A Zn atom (bonded to 5 O; to 4 O without the defect; 3.68 Å from the defect) at an O vacancy holding two H (charge +2; as one H on metal and a hydroxyl; the missing O was bonded to 2 In, 1 Ga and 1 Zn; nearest metals Ga at 1.9 Å, Zn at 2.1 Å, In at 2.3 Å, In at 2.5 Å and Zn at 3.3 Å) in amorphous InGaZnO4 cooled from the melt at 3 K/ps was studied in HSE06 on r²SCAN geometries (remark: such values missed their lab check; a learned potential made the glass), where its C_Q(⁶⁷Zn) equals 32.0 MHz.

A Zn atom (bonded to 4 O; 3.86 Å from the defect) at interstitial H (charge -1; as H on metal; nearest metals In at 1.8 Å, Zn at 1.9 Å, In at 2.7 Å, Zn at 2.8 Å and Zn at 3.6 Å) in amorphous oxide with a metal composition of In:Ga:Zn = 5:1:3 was studied in LAK on r²SCAN geometries (remark: such values missed their lab check; a learned potential made the glass; usually not the lowest form at this charge), where its C_Q(⁶⁷Zn) equals 23.8 MHz.

Within r²SCAN, a Zn atom (bonded to 5 O; 3.89 Å from the defect) at interstitial H (charge -1; as H on metal; nearest metals Zn at 1.6 Å, Zn at 1.8 Å, In at 2.9 Å, Zn at 3.0 Å and In at 3.3 Å) in amorphous oxide with a metal composition of In:Ga:Zn = 1:1:4 (remark: such values missed their lab check; a learned potential made the glass; usually not the lowest form at this charge) is found to have a C_Q(⁶⁷Zn) of -17.4 MHz and an EFG asymmetry parameter η of 0.54.

Within r²SCAN, a Zn atom (bonded to 4 O at 1.94 to 2.11 Å) in amorphous oxide with a metal composition of In:Ga:Zn = 1:3:6 (melt-quench model no. 4, without defects) (remark: such values missed their lab check; a learned potential made the glass) is found to have a C_Q(⁶⁷Zn) of 22.1 MHz and an EFG asymmetry parameter η of 0.35.

A Zn atom (bonded to 4 O at 1.95 to 2.04 Å) in amorphous In-Ga-Zn oxide (In:Ga:Zn = 4:2:3) (defect-free, quenched sample 5) was studied in r²SCAN (remark: such values missed their lab check; a learned potential made the glass), where its C_Q(⁶⁷Zn) equals 16.1 MHz and its EFG asymmetry parameter η equals 0.62.

Within r²SCAN, a Zn atom (bonded to 5 O; 2.52 Å from the defect) at interstitial H (charge +1; as a hydroxyl; nearest metals Ga at 2.4 Å, Zn at 2.5 Å, Zn at 2.8 Å, Zn at 2.9 Å and Zn at 2.9 Å) in amorphous In-Ga-Zn oxide (In:Ga:Zn = 1:3:2) (remark: such values missed their lab check; a learned potential made the glass) is found to have a C_Q(⁶⁷Zn) of -5.3 MHz and an EFG asymmetry parameter η of 0.06.

Within LAK on r²SCAN geometries, a Zn atom (bonded to 4 O; 2.93 Å from the defect) at an O vacancy (charge 0; the missing O was bonded to 2 In, 1 Ga and 1 Zn; nearest metals In at 1.5 Å, In at 1.7 Å, Ga at 2.3 Å, Zn at 2.9 Å and Ga at 3.4 Å) in amorphous oxide with a metal composition of In:Ga:Zn = 3:1:2 (remark: such values missed their lab check; a learned potential made the glass; includes a lasting rearrangement of the glass) is found to have a C_Q(⁶⁷Zn) of -28.4 MHz.

A Zn atom (bonded to 4 O at 1.90 to 2.05 Å) in amorphous ternary oxide containing indium and zinc in a mole ratio of 1 to 2 (melt-quench model no. 1, without defects) was studied in r²SCAN with semicore states (remark: such values missed their lab check; a learned potential made the glass), where its C_Q(⁶⁷Zn) equals -27.7 MHz.